{"compound": "H/Ru(0001) (θ = 1 ML, fcc hollows)", "system": "reaction MoOCl4 → MoCl4* + O*, 1.01 nm² cell", "method": "optB88-vdW//r2SCAN+rVV10", "remark": "not checked against measurements", "E(adsorbed products) − E(separated reactants), with the surface annealed [eV]": 0.18}
{"compound": "disordered RuO2 layer on Ru(0001), with 3.8 OH per nm² (a model of ruthenium's native oxide)", "system": "reaction Ru(EtCp)2 → C14H17Ru* + H* (by C-H scission; Ru(EtCp)2 = bis(ethylcyclopentadienyl)ruthenium), 1.57 nm² cell", "method": "r2SCAN+rVV10", "remark": "not checked against measurements; one patch of a glass that a learned potential made", "ΔE, separated reactants → adsorbed products [eV]": -1.95}
{"compound": "amorphous Si3N4 functionalized with fluorine at 4.3 atoms/nm² and NH at 4.3 groups/nm²", "system": "reaction Ru(EtCp)2 → Ru(EtCp)* + EtCp* (opening one of the surface's Si-N bonds; Ru(EtCp)2 = bis(ethylcyclopentadienyl)ruthenium), 1.16 nm² cell, gas at 10 Pa", "method": "transition-state theory on r2SCAN+rVV10", "remark": "this method missed its lab check on sticking probabilities; crowded by its periodic images; its edge-sharing tetrahedra may be unusually reactive; one patch of a glass that a learned potential made; the slab has a lower form; with estimated vibrations", "log10 of the pre-exponential factor for the reaction from the adsorbed state in s⁻¹ at 250 °C": 12.9, "log10[k(250 °C)/s⁻¹] for the adsorbed precursor state reacting": -14.9}
{"compound": "clean TiN(100) surface", "system": "reaction [C6H6N]* + Mo(MeCp)(CO)2(NO) → [C6H6N]Mo(MeCp)(CO)(NO)* + CO (Mo(MeCp)(CO)2(NO) = dicarbonyl(methylcyclopentadienyl)(nitrosyl)molybdenum) at a full inhibitor layer of aniline (bound by aniline → C6H6N* + ½ H2; 4.5 per nm²), 1.78 nm² cell, gas at 10 Pa", "method": "transition-state theory on r2SCAN+rVV10", "remark": "not checked against measurements; from a constrained structure, not a true saddle; its electronic state is in doubt; with estimated vibrations", "log10 of the pre-exponential factor for the reaction from the adsorbed state in s⁻¹ at 250 °C": 10.5, "log10[k(250 °C)/s⁻¹] for the adsorbed precursor state reacting": -29.0}
{"compound": "a-SiO2 with a surface OH coverage of 4.1 per nm²", "system": "Mo(CO)6 adsorbed on a full inhibitor layer of (dimethylamino)dimethyl(octyl)silane (bound by SiMe2(nOct)(NMe2) + H* → SiC10H23* + C2H7N; 2.8 per nm²), less one molecule per cell,, 1.45 nm² cell", "method": "transition-state theory on ωB97M-V//r2SCAN+rVV10", "remark": "not checked against measurements; a better pose may have been missed; one patch of a glass that a learned potential made; the reference layer relaxed to a lower form; the slab has a lower form; with estimated vibrations", "Arrhenius activation energy of molecular desorption at 250 °C [eV]": 0.46, "150 °C rate constant for desorption as the intact molecule, as log10(k/s⁻¹)": 10.9, "250 °C rate constant for desorption as the intact molecule, as log10(k/s⁻¹)": 12.0, "350 °C rate constant for desorption as the intact molecule, as log10(k/s⁻¹)": 12.7}
{"compound": "amorphous HfO2 with 6.7 OH per nm² after the reaction O-H* + Ru(C6H6)(chd) → O-Ru(C6H6)(chd·H)*", "system": "reaction Ru(C6H6)(chd·H)* + H2 → RuH(C6H6)(chd·H)* + H* (with that H on an atom that held the fragment), 1.19 nm² cell, gas at 10 Pa", "method": "transition-state theory on HSE06-D3(BJ)//r2SCAN+rVV10", "remark": "not checked against measurements; a barrierless path may exist; a lower path may exist; one patch of a glass that a learned potential made; the product can fall back, so it assumes a further step that takes 1 s; with estimated vibrations", "log10 of the net rate per site in s⁻¹ at 150 °C, ignoring competing reactions": -16.5, "log10 of the net rate per site in s⁻¹ at 250 °C, ignoring competing reactions": -13.9, "log10 of the net rate per site in s⁻¹ at 350 °C, ignoring competing reactions": -13.4, "log10 of the net rate per site in s⁻¹ at 450 °C, ignoring competing reactions": -13.1}
{"compound": "bare Cu(100)", "system": "reaction MoCl5 → MoCl4* + Cl* at a full inhibitor layer of butanethiol (bound by BuSH → C4H9S* + ½ H2; 5.9 per nm²), less one molecule per cell,, 1.01 nm² cell, gas at 10 Pa", "method": "transition-state theory on optB88-vdW//r2SCAN+rVV10", "remark": "not checked against measurements; an inhibitor lifts off the surface, over an unknown barrier; from a constrained structure, not a true saddle; includes a rearrangement of the surface; the adsorbed precursor is ionized, so this holds only at about one per cell; the inhibitors move aside, over an unknown barrier; the reference layer relaxed to a lower form; the top may be a constrained point on the way into the layer; with estimated vibrations", "log10[k(400 °C)/s⁻¹] for the adsorbed precursor state reacting": -0.6}
{"compound": "bare W(110) surface", "system": "reaction MoCl5 → MoCl4* + Cl* at a full inhibitor layer of butanethiol (bound by BuSH → C4H9S* + ½ H2; 6.1 per nm²), 1.48 nm² cell, gas at 10 Pa", "method": "transition-state theory on rev-vdW-DF2//r2SCAN+rVV10", "remark": "not checked against measurements; each molecule is taken to wait as the bound ion; from a constrained structure, not a true saddle; the adsorbed precursor is ionized, so this holds only at about one per cell; the inhibitors move aside, over an unknown barrier; the top may be a constrained point on the way into the layer; with estimated vibrations", "log10[k(400 °C)/s⁻¹] for the adsorbed precursor state reacting": -17.1}
{"compound": "amorphous Al2O3 with 7.2 OH per nm²", "system": "reaction O-H* + MoO2Cl2 → O-MoO2Cl* + HCl at a full inhibitor layer of pinacolborane (bound by HBpin + H* → BC6H12O2* + H2; 2.7 per nm²), less one molecule per cell,, 1.11 nm² cell, gas at 10 Pa", "method": "transition-state theory on ωB97M-V//r2SCAN+rVV10", "remark": "not checked against measurements; one patch of a glass that a learned potential made; other bonds change too; the slab has a lower form; with estimated vibrations", "log10 of the net rate per site in s⁻¹ at 250 °C, ignoring competing reactions": 2.7, "log10 of the net rate per site in s⁻¹ at 400 °C, ignoring competing reactions": 2.5, "log10 of the net rate per site in s⁻¹ at 550 °C, ignoring competing reactions": 1.9}
{"compound": "bare Ru(0001) against amorphous Si3N4 having 4.3 F·nm⁻² and 4.3 NH·nm⁻²", "system": "initial uptake of tricarbonyl(2,3-dimethylbutadiene)ruthenium with no inhibitor, precursor at 10 Pa", "method": "transition-state theory on optB88-vdW//r2SCAN+rVV10 (no better than guessing on published processes)", "remark": "r2SCAN+rVV10 missed its lab check on sticking probabilities; first steps on ideal surfaces, not a film's selectivity; one patch of a glass that a learned potential made; the slab has a lower form; this approach missed its lab check on selectivity; uptake on Ru(0001) may be too high; uptake on fluorinated Si3N4 may be too high", "log10 uptake-rate ratio, Ru(0001) vs. F-terminated Si3N4, at 150 °C": 14.6, "log10 uptake-rate ratio, Ru(0001) vs. F-terminated Si3N4, at 250 °C": 12.7, "log10 uptake-rate ratio, Ru(0001) vs. F-terminated Si3N4, at 350 °C": 11.4}
{"compound": "bare CoSi2(111), ending in a Si-Co-Si trilayer", "system": "reaction HfCl4 → HfCl3* + Cl* at a full inhibitor layer of aniline (bound by aniline → C6H6N* + H*; 3.6 per nm²), less one molecule per cell,, 1.10 nm² cell", "method": "rev-vdW-DF2//r2SCAN+rVV10", "remark": "not checked against measurements", "ΔE, separated reactants → adsorbed products [eV]": -1.07}
{"compound": "amorphous MoO3 with 4.1 OH per nm² (a model of molybdenum's native oxide)", "system": "bis(ethylbenzene)molybdenum adsorbed, 1.46 nm² cell", "method": "transition-state theory on HSE06-D3(BJ)//r2SCAN+rVV10", "remark": "not checked against measurements; one patch of a glass that a learned potential made", "Arrhenius activation energy of molecular desorption at 250 °C [eV]": 2.32, "150 °C rate constant for desorption as the intact molecule, as log10(k/s⁻¹)": -8.8, "250 °C rate constant for desorption as the intact molecule, as log10(k/s⁻¹)": -3.5, "350 °C rate constant for desorption as the intact molecule, as log10(k/s⁻¹)": 0.1, "450 °C rate constant for desorption as the intact molecule, as log10(k/s⁻¹)": 2.6}